DFT results

Ti₂Br₅F (space group Amm2, orthorhombic) by rVV10 → softest optical mode frequency at q = 0 (negative if unstable) 45.41 cm⁻¹
Hf4GaGeSi2 (space group P-6m2) by PBEsol → softest optical mode frequency at q = 0 (negative if unstable) 68.15 cm⁻¹
ZnCoMn₂ (space group F4̄3m, cubic) by SOGGA (remark: not the ground state) → softest optical mode frequency at q = 0 (negative if unstable) 186.1 cm⁻¹
CoY₃Te (space group P2₁/m, monoclinic) by PBEsol → softest optical mode frequency at q = 0 (negative if unstable) 64.83 cm⁻¹
SbCl₅ (antimony pentachloride) (space group P2₁/c, monoclinic) by PET-MAD-S 1.6+D3(BJ) (machine-learned potential) → softest optical mode frequency at q = 0 (negative if unstable) 22.65 cm⁻¹
AuGaCl4 (space group I-4) by WC → softest optical mode frequency at q = 0 (negative if unstable) -30.87 cm⁻¹
LiCsO₂ (space group C2/c, monoclinic) by SevenNet-l3i5 (machine-learned potential) (remark: doubtful: it relaxed to a cell whose proportions differ from the given one's by over 8%) → softest optical mode frequency at q = 0 (negative if unstable) 31.61 cm⁻¹
anti-CdCl2-type caesium oxide, +1.5% biaxial strain in the (0001) plane by r2SCAN+D3(BJ) → softest optical mode frequency at q = 0 (negative if unstable) 54.96 cm⁻¹
C10H5FN2 (space group P-1), at 1.5 GPa by r2SCAN+D3(BJ) → softest optical mode frequency at q = 0 (negative if unstable) 54.16 cm⁻¹
Co₇V (space group P6̄m2, hexagonal) by PBEsol (remark: doubtful) → softest optical mode frequency at q = 0 (negative if unstable) 144.7 cm⁻¹
V₂WHfC₄ (space group C2/m, monoclinic) by PET-OMat-S (machine-learned potential) → softest optical mode frequency at q = 0 (negative if unstable) 64.11 cm⁻¹
Cu₃NiTi₄ (space group Pmm2, orthorhombic) by PET-OMat-S (machine-learned potential) → softest optical mode frequency at q = 0 (negative if unstable) 97.86 cm⁻¹
GaRhMn (space group Pnma, orthorhombic) by PBEsol (remark: not the ground state) → softest optical mode frequency at q = 0 (negative if unstable) 65.59 cm⁻¹
CsGeS₃ (space group P1̄, triclinic) by PET-OMat-S (machine-learned potential) → softest optical mode frequency at q = 0 (negative if unstable) 37.94 cm⁻¹
CuMgS₂ (space group P3m1, trigonal) by PBEsol → softest optical mode frequency at q = 0 (negative if unstable) 62.28 cm⁻¹
Zn₂AuLiGe (space group I4mm, tetragonal) by HSE06 → softest optical mode frequency at q = 0 (negative if unstable) 74.96 cm⁻¹
CuTa₂CS₂ (space group P3m1, trigonal) by SevenNet-0 (machine-learned potential) → softest optical mode frequency at q = 0 (negative if unstable) 74.24 cm⁻¹
TbPt4Au (space group F-43m) by PET-OMat-S (machine-learned potential) → softest optical mode frequency at q = 0 (negative if unstable) 23.28 cm⁻¹
Bi₄SSe₃Te₂ (space group R3m, rhombohedral) by PET-OMAD-S+D3(BJ) (machine-learned potential) → softest optical mode frequency at q = 0 (negative if unstable) 23.94 cm⁻¹
VPO₅ (vanadium oxyphosphate) (space group P4₂/mbc, tetragonal), +2% uniaxial strain along [001], other dimensions held by r²SCAN → softest optical mode frequency at q = 0 (negative if unstable) 32.03 cm⁻¹, average ε∞ 3.818, polarization-averaged long-wavelength refractive index 1.954, birefringence (ne − no) 0.179
Cu2HfP2 (space group P-3m1), -1% biaxial strain in the (0001) plane by r²SCAN → softest optical mode frequency at q = 0 (negative if unstable) 113.0 cm⁻¹
Hg2STe (space group R3m) by PBEsol → softest optical mode frequency at q = 0 (negative if unstable) 19.39 cm⁻¹
InSbTe₂ (space group P4/mmm, tetragonal) by GAM → softest optical mode frequency at q = 0 (negative if unstable) -100.3 cm⁻¹
In₂CF₂ (space group P3̄m1, trigonal) by r²SCAN → softest optical mode frequency at q = 0 (negative if unstable) 114.8 cm⁻¹
C₇H₉N (space group C2/c, monoclinic), at 3 GPa by r2SCAN+D3(BJ) (remark: doubtful: the cell isn't fully relaxed) → softest optical mode frequency at q = 0 (negative if unstable) 38.98 cm⁻¹
Sn₂CuV (space group P4/mmm, tetragonal) by optB88-vdW (remark: not the ground state; doubtful) → softest optical mode frequency at q = 0 (negative if unstable) -31.45 cm⁻¹
PtCo₂CrN (space group P4/mmm, tetragonal) by SevenNet-l3i5 (machine-learned potential) → softest optical mode frequency at q = 0 (negative if unstable) -35.23 cm⁻¹
PdNi₃La₄O₁₀ (space group P1̄, triclinic) by PET-OMat-S (machine-learned potential) → softest optical mode frequency at q = 0 (negative if unstable) 63.27 cm⁻¹
Bi₂AgPd₉ (space group P4/mmm, tetragonal) by PET-MAD-S 1.6 (machine-learned potential) → softest optical mode frequency at q = 0 (negative if unstable) 52.22 cm⁻¹
NiFr₂H₄ (space group I4/mmm, tetragonal) by PET-MAD-S 1.6 (machine-learned potential) → softest optical mode frequency at q = 0 (negative if unstable) 36.10 cm⁻¹
Al₂In₄NAs₅ (space group Pm, monoclinic) by MACE-MPA-0 (machine-learned potential) → softest optical mode frequency at q = 0 (negative if unstable) 44.58 cm⁻¹
CdZnNa₂As₂ (space group P4̄m2, tetragonal) by PET-OMat-S (machine-learned potential) → softest optical mode frequency at q = 0 (negative if unstable) 42.94 cm⁻¹